{"formula": "monoclinic Co₃Ni₂O₁₆Te₃", "sg": "Cm, no. 8", "xc": "r2SCAN+U", "effective mass of electrons [mₑ]": 1.60}
{"formula": "Rb2UO2S2", "sg": "C2/m", "xc": "r2SCAN shifted to the HSE06 gap+SOC", "long-wavelength refractive index": 2.05, "optical dielectric constant": 4.18, "refractive index at 589 nm": 2.21, "Δn(λ → ∞)": 0.323, "589 nm birefringence": 0.562, "E_onset (direct absorption, α = 1/μm) [eV]": 2.49}
{"formula": "monoclinic B₂CFe₂La₂", "sg": "C2/m, no. 12", "xc": "r2SCAN", "occupation n_5d per La atom": 2.1, "occupation n_4f per La atom": 0.2, "DOS-weighted average of E − EF over occupied La 4f states [eV]": -2.02, "occupation n_3d per Fe atom": 6.7, "DOS-weighted average of E − EF over occupied Fe 3d states [eV]": -2.33, "occupation n_2p per B atom": 2.4}
{"formula": "orthorhombic CuIrPdS₄", "sg": "Imma, no. 74", "xc": "r2SCAN", "abs. cross section per particle volume (small sphere in water, 400–700 nm) [μm²/μm³]": 13, "abs. cross section per particle volume (small sphere in water, 700–1350 nm) [μm²/μm³]": 5.2}
{"formula": "rhombohedral Ce₃K₄S₈Sc", "sg": "R3̄m, no. 166", "xc": "r2SCAN+rVV10", "effective mass of holes in the a–b plane [mₑ]": 44}
{"formula": "tetragonal Ba₂BiGe₂", "sg": "P4/mbm, no. 127", "xc": "r2SCAN+rVV10", "imaginary dielectric function ε2 (interband only) at 0.5 eV": 29, "imaginary dielectric function ε2 (interband only) at 0.75 eV": 19, "imaginary dielectric function ε2 (interband only) at 1 eV": 23, "imaginary dielectric function ε2 (interband only) at 1.25 eV": 28, "imaginary dielectric function ε2 (interband only) at 1.5 eV": 26, "imaginary dielectric function ε2 (interband only) at 2 eV": 18}
{"formula": "orthorhombic BaCdO₄Sr₂", "sg": "Cmcm, no. 63", "xc": "r2SCAN", "magnitude of e²qQ/h at the Sr site [MHz]": 30.9, "position of the highest-frequency peak in the strontium NQR spectrum [MHz]": 5.14, "EFG tensor eigenvalue Vzz for Cd [×10²¹ V/m²]": -2.19, "EFG asymmetry parameter η at the Cd site": 0.97}
{"formula": "CsIO3", "sg": "Pmn21", "xc": "r2SCAN", "energy above the convex hull [meV per atom]": 0.0, "energy of cohesion [eV/atom]": 3.11, "calculated density [g/cm³]": 4.96, "ΔEf with SOC [eV/atom]": -1.008, "expt.": "CsIO3 (cubic, Pm-3m): formation enthalpy -547 kJ/mol; CsIO3 (phase not stated): density 4.934 g/cm³ (293 K)"}